crystal, symmetry, system, experiment, functional, remark, result
elemental iron (Fe), "Fm-3m, #225", -, Fe (bcc ferrite (α)): saturation moment per atom 2.22 μB, rSCAN, -, total magnetic moment per atom 2.54 μB/atom
Mg₃ZnO₄, "R-3m, #166", "neutral missing Mg atom (site 1 of 2), 32-atom cell, from the pure elements", -, SevenNet-l3i5 (machine-learned potential), -, E_f 7.12 eV
aluminium nitride (AlN), "F-43m, #216", "(110) surface plane, 7.8 Å film", "bulk AlN (zincblende, F-43m): band gap 5.4 eV (indirect)", DFT (r2SCAN), -, computed band gap Eg 2.84 eV
Pb3SnO4, Pm, "sheet, 2 layers", -, hybrid DFT (HSE06), doubtful, EA 3.12 eV
RbTlO(100) surface, "P4/nmm, #129", 12.7 Å film, -, LAK, -, "computed direct gap Eg,dir 1.248 eV"
rock salt scandium monoantimonide(001) surface, -, 11.8 Å film, -, DFT (PBE), -, surface formation energy 0.52 J/m2
hafnium(IV) selenide (HfSe₂), -, nanosheet, -, DFT (PBEsol), -, EA 5.57 eV
TiNbCo4, F-43m, "V substituting for Nb, 1 in 4", -, DFT (PBE), -, "unit-cell edge length a 6.654 Å; ⟨dNN⟩ (dopant site, 16-fold coordination) 2.763 Å; atomic volume change ΔΩ/Ω0 -1.222 %"
willemite-II trisilicon tetranitride, -, "neutral missing N atom, 28-atom cell, N-rich", -, WC, doubtful: it includes the strain energy of another functional's geometry, E_f 5.26 eV
ScAlIn2O6, R3, -, -, DFT (PBEsol), -, static k value 14.9
Cu2AsBr, P3m1, "(11-20) surface, 3.5 Å film", -, DFT (PBEsol), -, E_vac − EF 4.92 eV
InGaPAs(11-20) surface, "R3m, #160", 12.4 Å film, -, PBE+D3(BJ), doubtful: it includes the strain energy of another functional's geometry, surface formation energy 0.79 J/m2
In₂TeS(100) surface, "Pmn2₁, #31", 4.2 Å film, -, DFT (PBEsol), -, E_vac − E_VBM 5.34 eV
C15 LuFe₂, "Fd-3m, #227", -, a = 7.222 Å (C15 Cu2Mg type), DFT (PBE), -, unit-cell edge length a 7.137 Å
Li₄TaBiNb₂O₁₂, "R3, #146", -, -, WC, doubtful: it includes the strain energy of another functional's geometry, E_form -2.30 eV atom⁻¹
byströmite (magnesium antimonate), -, "neutral interstitial O, 36-atom cell", -, DFT (r2SCAN), -, greatest distance moved by any host atom 0.721 Å